Computed values

compound & space group & system & functional & remark & Ni-rich equilibrium activation enthalpy of diffusion via V_Ni, with its most stable site as the zero of energy [eV] & Q (V_Ni mechanism, equilibrium, Si-rich, from the most stable site) [eV] \\
\hline
cubic Ni$_{3}$Si (trinickel silicide) & Pm-3m & Zn solute, chemical potentials bounded by the elemental phases or spontaneous vacancy formation, competing compounds not considered & PBEsol on r²SCAN geometries & the same calculation in r2SCAN missed its lab check; this route is in doubt & 3.58 & 1.94 \\